Computed values

Zr2BrCl [R3m], temperature: 300
functional: r²SCAN
intrinsic Seebeck coefficient S at 300 K (consensus of both scattering models): 0 uV/K

holmium zinc bismuth oxide HoZnBiO [P4/nmm], temperature: 300
functional: r²SCAN
intrinsic Seebeck coefficient S at 300 K (consensus of both scattering models): 0 uV/K

KLiZn2Bi2 [P-3m1], temperature: 300
functional: r²SCAN
intrinsic Seebeck coefficient S at 300 K (consensus of both scattering models): 0 uV/K

Hg2TeS [I-42d], temperature: 300
functional: r²SCAN
intrinsic Seebeck coefficient S at 300 K (consensus of both scattering models): -75 uV/K